Formula & Case & Method & Remark & Isotropic hyperfine parameter a(⁶⁹Ga) [MHz] & b(⁶⁹Ga) (axial hf term, A∥ = a + 2b) [MHz] \\
\hline
GaN & Sc_Ga–Zn_Ga center, charge 0, spin 1/2, about Cs symmetry, nucleus: Ga with 4 N at 1.93 to 1.96 Å, 1.95 Å from the atom with the most spin & DFT-HSE06 & the isotropic part lacks core polarization & -85.6 & 1.00 \\